Task: estimate the RPBE on rescaled r2SCAN geometries result for the point defect B_i in tantalum (space group Im-3m) (p(B2H6) = p(H2) = 1 bar, assuming no compound formation) (remark: the same calculation in r2SCAN missed its lab check on heats of solution; beyond the dilute limit, so only a formal value).
Answer: log₁₀ c_eq (dissolved B atoms per host atom, T = 100 °C) 6.3, log₁₀ c_eq (dissolved B atoms per host atom, T = 400 °C) 5.9 and log₁₀ c_eq (dissolved B atoms per host atom, T = 800 °C) 5.9

Q: What does DFT (r2SCAN) give for the point defect B_i in palladium silicide (space group P-62m) (p(B2H6) = p(H2) = 1 bar, assuming no compound formation) (remark: not checked against measurements; beyond the dilute limit, so only a formal value)?
A: The log₁₀ c_eq (dissolved B atoms per host atom, T = 400 °C) is -1.9 and the log₁₀ c_eq (dissolved B atoms per host atom, T = 800 °C) is 1.0.